Computed values

DFT-r2SCAN predicts that CaGaAl (space group Pnma) has an absorption of a small sphere in water (400 to 700 nm) of 9.9 μm²/μm³ and an absorption of a small sphere in water (700 to 1350 nm) of 4.1 μm²/μm³.
DFT-r2SCAN predicts that BaAu₂Al₂ (space group I4/mmm) has an absorption of a small sphere in water (400 to 700 nm) of 29 μm²/μm³ and an absorption of a small sphere in water (700 to 1350 nm) of 4.3 μm²/μm³.
DFT-r2SCAN predicts that Mg3Ag4Ga (space group R-3m) has an absorption of a small sphere in water (400 to 700 nm) of 11 μm²/μm³ and an absorption of a small sphere in water (700 to 1350 nm) of 4.7 μm²/μm³.
DFT-r2SCAN gives U₆Ni (space group I4/mcm) an absorption of a small sphere in water (400 to 700 nm) of 8.1 μm²/μm³ and an absorption of a small sphere in water (700 to 1350 nm) of 2.2 μm²/μm³.
DFT-r2SCAN predicts that ScPdIn₅ (space group P4/mmm) has an absorption of a small sphere in water (400 to 700 nm) of 13 μm²/μm³ and an absorption of a small sphere in water (700 to 1350 nm) of 4.1 μm²/μm³.
DFT-r2SCAN gives Sr₂PdPt₃Al₄ (space group P4̄m2) an absorption of a small sphere in water (400 to 700 nm) of 31 μm²/μm³ and an absorption of a small sphere in water (700 to 1350 nm) of 4.6 μm²/μm³.
DFT-r2SCAN gives IrSn₂ (space group Cmce) an absorption of a small sphere in water (400 to 700 nm) of 12 μm²/μm³ and an absorption of a small sphere in water (700 to 1350 nm) of 7.0 μm²/μm³.
DFT-r2SCAN gives MgZrZn₂ (space group P4/mmm) an absorption of a small sphere in water (400 to 700 nm) of 12 μm²/μm³ and an absorption of a small sphere in water (700 to 1350 nm) of 7.0 μm²/μm³.
DFT-r2SCAN gives YAgAl₂ (space group Cmcm) an absorption of a small sphere in water (400 to 700 nm) of 13 μm²/μm³ and an absorption of a small sphere in water (700 to 1350 nm) of 4.7 μm²/μm³.
DFT-r2SCAN predicts that MgTaZn₂ (space group P4/mmm) has an absorption of a small sphere in water (400 to 700 nm) of 10 μm²/μm³ and an absorption of a small sphere in water (700 to 1350 nm) of 5.5 μm²/μm³.
DFT-r2SCAN predicts that Mg₃Ni (space group Pnma) has an absorption of a small sphere in water (400 to 700 nm) of 13 μm²/μm³ and an absorption of a small sphere in water (700 to 1350 nm) of 3.5 μm²/μm³.
DFT-r2SCAN gives CaLaCuSi₃ (space group Fmmm) an absorption of a small sphere in water (400 to 700 nm) of 13 μm²/μm³ and an absorption of a small sphere in water (700 to 1350 nm) of 5.5 μm²/μm³.